Within r2SCAN + spin-orbit coupling, orthorhombic Na2MgI2Br2 (Cmmm) is found to have a SOC-induced valence-band spin splitting of 0.00 meV, a valence-band spin-splitting constant of 0.00 eV Å, a spin splitting Δ_CB of 0.00 meV and a SOC-induced spin-splitting parameter α (conduction band) of 0.00 eV Å.

tetragonal Cs2CaTa2O7 (I4/mmm) was studied in r2SCAN + spin-orbit coupling, where its SOC-induced valence-band spin splitting equals 0.00 meV, its valence-band spin-splitting constant equals 0.00 eV Å, its spin splitting Δ_CB equals 0.00 meV and its SOC-induced spin-splitting parameter α (conduction band) equals 0.00 eV Å.

Within r2SCAN + spin-orbit coupling, orthorhombic K3TaO4 (Fmm2) is found to have a SOC-induced valence-band spin splitting of 0.00 meV and a spin splitting Δ_CB of 0.00 meV.

Within r2SCAN + spin-orbit coupling, orthorhombic RbKBeH4 (Cmcm) is found to have a SOC-induced valence-band spin splitting of 0.00 meV, a valence-band spin-splitting constant of 0.00 eV Å, a spin splitting Δ_CB of 0.00 meV and a SOC-induced spin-splitting parameter α (conduction band) of 0.00 eV Å.

clinometaborite (metaboric acid) was studied in r2SCAN + spin-orbit coupling, where its SOC-induced valence-band spin splitting equals 0.00 meV, its valence-band spin-splitting constant equals 0.00 eV Å, its spin splitting Δ_CB equals 0.00 meV and its SOC-induced spin-splitting parameter α (conduction band) equals 0.00 eV Å.

triclinic C10H16Li4N2O10 (P-1) was studied in r2SCAN + spin-orbit coupling, where its SOC-induced valence-band spin splitting equals 0.00 meV, its valence-band spin-splitting constant equals 0.00 eV Å, its spin splitting Δ_CB equals 0.00 meV and its SOC-induced spin-splitting parameter α (conduction band) equals 0.00 eV Å.

orthorhombic CaIn2Se4 (Cmcm) was studied in r2SCAN + spin-orbit coupling, where its SOC-induced valence-band spin splitting equals 0.00 meV, its valence-band spin-splitting constant equals 0.00 eV Å, its spin splitting Δ_CB equals 0.00 meV and its SOC-induced spin-splitting parameter α (conduction band) equals 0.00 eV Å.

monoclinic C8H8N2Se (P2_1/c) was studied in r2SCAN + spin-orbit coupling, where its SOC-induced valence-band spin splitting equals 0.00 meV, its valence-band spin-splitting constant equals 0.00 eV Å, its spin splitting Δ_CB equals 0.00 meV and its SOC-induced spin-splitting parameter α (conduction band) equals 0.00 eV Å.

monoclinic Sr2BiInO6 (P2_1/c) was studied in r2SCAN + spin-orbit coupling, where its SOC-induced valence-band spin splitting equals 0.00 meV, its valence-band spin-splitting constant equals 0.00 eV Å, its spin splitting Δ_CB equals 0.00 meV and its SOC-induced spin-splitting parameter α (conduction band) equals 0.00 eV Å.

monoclinic RaCaCl4 (P2/c) was studied in r2SCAN + spin-orbit coupling, where its SOC-induced valence-band spin splitting equals 0.00 meV, its valence-band spin-splitting constant equals 0.00 eV Å, its spin splitting Δ_CB equals 0.00 meV and its SOC-induced spin-splitting parameter α (conduction band) equals 0.00 eV Å.

triclinic C22H13BrO3 (P-1) was studied in r2SCAN + spin-orbit coupling, where its SOC-induced valence-band spin splitting equals 0.00 meV, its valence-band spin-splitting constant equals 0.00 eV Å, its spin splitting Δ_CB equals 0.00 meV and its SOC-induced spin-splitting parameter α (conduction band) equals 0.00 eV Å.

cubic NaTl2AsF6 (Fm-3m) was studied in r2SCAN + spin-orbit coupling, where its SOC-induced valence-band spin splitting equals 0.00 meV, its valence-band spin-splitting constant equals 0.00 eV Å, its spin splitting Δ_CB equals 0.00 meV and its SOC-induced spin-splitting parameter α (conduction band) equals 0.00 eV Å.

Within r2SCAN + spin-orbit coupling, Na3PaO4 (Fmmm) is found to have a SOC-induced valence-band spin splitting of 0.00 meV, a valence-band spin-splitting constant of 0.00 eV Å, a spin splitting Δ_CB of 0.00 meV and a SOC-induced spin-splitting parameter α (conduction band) of 0.00 eV Å.

Within r2SCAN + spin-orbit coupling, orthorhombic BN2H7 (Pbcn) is found to have a SOC-induced valence-band spin splitting of 0.00 meV, a valence-band spin-splitting constant of 0.00 eV Å, a spin splitting Δ_CB of 0.00 meV and a SOC-induced spin-splitting parameter α (conduction band) of 0.00 eV Å.

Within r2SCAN + spin-orbit coupling, hexagonal Ga2P3O9F3 (P6_3/m) is found to have a SOC-induced valence-band spin splitting of 0.00 meV, a valence-band spin-splitting constant of 0.00 eV Å, a spin splitting Δ_CB of 0.00 meV and a SOC-induced spin-splitting parameter α (conduction band) of 0.00 eV Å.

RbAgHfF6 (P-31c) was studied in r2SCAN + spin-orbit coupling, where its SOC-induced valence-band spin splitting equals 0.00 meV, its valence-band spin-splitting constant equals 0.00 eV Å, its spin splitting Δ_CB equals 0.00 meV and its SOC-induced spin-splitting parameter α (conduction band) equals 0.00 eV Å.